Simulation summary

At the DFT (r2SCAN) level, the (001) facet of RuAs3 (P-1) (19.3 Å film) shows a surface energy of 1.3 J m-2.
According to EAM (force field), the (100) surface of FeCoNi3 (I4mm) (4.9 Å film) (remark: doubtful: the cells may differ in a second way, such as a distortion that only some of them made, so their differences needn't come from the stated change) has a surface energy of 2.0 J m-2.
At the DFT (r2SCAN) level, the (10-10) surface of RuCu2Al6 (P-3m1) (10.5 Å film) shows a surface energy of 1.7 J m-2.
According to hybrid DFT (HSE06), the (110) surface of Y3ScAg2 (P4/mmm) (10.0 Å film) (remark: doubtful: it includes the strain energy of another functional's geometry) has a surface energy of 1.0 J m-2.